[RPBE//rev-vdW-DF2] reaction Rh(EtCp)(chd)* → Rh(chd)* + (EtCp)* on Rh(111) precovered with 7.6 CO per nm², 1.57 nm² cell, chd: 1,3-cyclohexadiene (remark: a lower path may have been missed; any barrier to entering the layer is left out; DFT didn't follow the whole path): saddle-point energy with respect to the gaseous reactant = 1.60 eV